DFT results

| compound | system | theory | remark | result |
|---|---|---|---|---|
| a single Os adatom on W(110) | - | r²SCAN+rVV10 | - | shortest distance to an W atom at the transition state of the lowest-barrier hop 2.35 Å; adatom z coordinate at the saddle point of the easiest hop, with the clean surface's topmost atom at z = 0 1.84 Å; Bader charge at the saddle point of the lowest-barrier hop -0.76 e; magnitude of the Hirshfeld atomic spin population N↑ − N↓ of the adatom at the easiest hop's saddle point 0.00 μ_B |
| non-crystalline In-Zn oxide of metal composition In:Zn = 1:1 | O atom (bonded to 1 In and 2 Zn; 3.08 Å from the defect) at an O vacancy holding one H (charge +1; as H on metal; the missing O was bonded to 1 In and 3 Zn; nearest metals In at 1.8 Å, Zn at 2.1 Å, Zn at 2.3 Å, Zn at 3.1 Å and Zn at 3.3 Å) | r2SCAN meta-GGA | such values missed their lab check; a learned potential made the glass; includes a lasting rearrangement of the glass | C_Q(¹⁷O) 2.75 MHz; EFG asymmetry parameter η 0.47 |
| (CH3)2NNH2 adsorbed on Mo(110) precovered with 10.7 NH per nm² | 1.12 nm² cell | RPBE//rev-vdW-DF2 | the same calculation in rev-vdW-DF2 missed its lab check on clean surfaces | adsorption energy ΔE_ads (exothermic negative) 0.00 eV |
| P adatom on the Si-terminated ZrSi2(021) surface | axes c < a < b, 1.6 P atoms/nm², most stable site | rev-vdW-DF2 | - | vertical offset of P above the highest atoms of the clean substrate 0.89 Å; nearest-neighbor P–Si distance 2.23 Å; Bader effective charge of P -1.12 e |
| non-crystalline Al3O3N | reaction Al-O + HBr → Al-Br + H-O of one molecule with one Al-O bond, at one 1.95 Å bond picked for a low transition state, with the attacked Al bonded to 4 O and 1 N, and the leaving O to 3 Al at angles of 109° and 138° to the bond | r²SCAN+rVV10 | a learned potential made the glass; other bonds change too; the molecule falls apart with no barrier | zero-point energy correction to the reaction energy (relative to the free gas and the empty glass) 0.17 eV |
| amorphous In-Ga-Zn oxide (In:Ga:Zn = 3:1:1) | O atom (neighbours Ga at 1.87 Å (which has 4 O), In at 2.09 Å (5 O), In at 2.16 Å (5 O)), defect-free, quenched sample 6, 1 eV broadening, energy scale calibrated to ZnO's measured peak | LAK with a full core hole on r²SCAN geometries | not checked against measurements; a learned potential made the glass | X-ray absorption cross-section σ at O K-edge peak 1 of 4 1.04 Mb; cross section at the 2nd of 4 maxima in the O K-edge NEXAFS 0.88 Mb; O K-edge absorption cross section at the 3rd of 4 peaks 0.48 Mb; O K-edge XAS intensity at the top of peak 4 of 4 (as a cross section) 0.43 Mb |
| the reaction HCOOH* → HCOO* + H* on Ir(111) precovered with 2.9 PF3 per nm² | 1.03 nm² cell | harmonic transition-state theory on optB88-vdW//rev-vdW-DF2 | the same calculation in rev-vdW-DF2 missed its lab check on clean surfaces' barriers; any barrier to entering the layer is left out | log₁₀ of the reaction probability per gas-surface collision at 300 °C, without blocking by the layer -0.1 |
| SiH3(NMe2) adsorbed on hydroxylated MgO(111), with 13.1 bridging OH per nm² | coverage 1.09 per nm², intact | r²SCAN+rVV10 | not checked against measurements | adsorbate binding energy Eb (more negative = stronger binding) -0.46 eV |
| Ge(111) terminated with 1 ML Cl (one per top Ge atom) and carrying an extra 4.8 Cl/nm² | reaction HCl(g) → Cl(surface) + 1/2 H2(g), 1.25 nm² cell | rev-vdW-DF2//r²SCAN+rVV10 | r2SCAN+rVV10 missed its lab check on metals; a rebuilt layer, which a real surface needn't reach | average ΔE of reaction over the coverage range from zero to the present coverage -0.11 eV |
| hydroxylated bixbyite In2O3(111) (3.4 bridging OH nm⁻²) | reaction O-H* + Ta(NMe2)5 → O-Ta(NMe2)4* + HNMe2 (first ligand exchange), 1.78 nm² cell | RPBE//r²SCAN+rVV10 | not checked against measurements; charge probably enters the slab's conduction band, so it's sensitive to the k-mesh and method | energy of reaction from isolated reactants to adsorbed products, before any product desorbs 0.34 eV; energy of desorption of the gaseous product -0.36 eV |
| non-crystalline Ga-Zn oxide of metal composition Ga:Zn = 1:2 | O atom (bonded to 1 Ga and 2 Zn at 1.81 to 1.98 Å) (the lower in coupling of 2 such), defect-free, quenched sample 4 | r2SCAN meta-GGA | such values missed their lab check; a learned potential made the glass | C_Q(¹⁷O) 4.60 MHz; EFG asymmetry parameter η 0.43 |
| interstitial hydrogen in amorphous indium gallium magnesium oxide (In:Ga:Mg = 1:1:1) | 154-atom sample no. 6 | r²SCAN + transition-state theory | a learned potential made the glass; the activation energy is too high, to judge by measurements on In-Ga-Zn oxides | base-10 logarithm of the defect diffusivity in cm²/s at 100 °C, Fermi energy at the conduction band edge, with trapping at charge -1 -18.2; base-10 logarithm of the defect diffusivity in cm²/s at 200 °C, Fermi energy at the conduction band edge, with trapping at charge -1 -14.6; base-10 logarithm of the defect diffusivity in cm²/s at 300 °C, Fermi energy at the conduction band edge, with trapping at charge -1 -12.3; base-10 logarithm of the defect diffusivity in cm²/s at 400 °C, Fermi energy at the conduction band edge, with trapping at charge -1 -10.6 |